Simulation summary

monoclinic IGZO (InGaZnO4) in P2/m, N at an interstitial site, Ga and Zn ordered in rows, charge +2, spin 1/2, about Cs symmetry, nucleus: Ga with 5 O at 1.83 to 2.09 Å, 2.47 Å from the atom with the most spin by HSE06 (remark: the sign means little, as η is near 1) -> quadrupole coupling eQVzz/h of ⁶⁹Ga -36.2 MHz, field-gradient asymmetry η 0.94
wurtzite gallium nitride, N vacancy defect, charge 0, spin 1/2, about Cs symmetry, nucleus: Ga with 3 N at 1.94 to 2.00 Å, 2.96 Å from the atom with the most spin by r²SCAN on HSE06 geometries -> quadrupole coupling eQVzz/h of ⁶⁹Ga 23.7 MHz, net spin on the atom (in its Voronoi cell) 0.126 electrons